{"formula": "amorphous Si72Ca17Mg11 oxynitride with 59% N", "xc": "r2SCAN+rVV10", "remark": "a learned potential made the glass", "optical dielectric constant": 3.43, "static dielectric constant ε_0": 9.70}
{"formula": "B0.45Al0.32P0.23O1.73 glass", "xc": "r2SCAN+rVV10", "remark": "a learned potential made the glass", "optical dielectric constant": 2.25, "static dielectric constant ε_0": 4.62}
{"formula": "amorphous B60N27H8Si5 at 2.475 g/cm³", "xc": "r2SCAN+rVV10", "remark": "a learned potential made the glass", "optical dielectric constant": 8.79, "static dielectric constant ε_0": 12.4}
{"formula": "Zr0.93La0.07O1.965 glass", "xc": "r2SCAN+rVV10", "remark": "a learned potential made the glass", "optical dielectric constant": 4.70, "static dielectric constant ε_0": 23.7}